DFT results

Al3Ga2BAs6 in Cm, monoclinic, Cd_Al defect (site 3 of 3), 1 in 18; r2SCAN meta-GGA; substitution energy 1.48 eV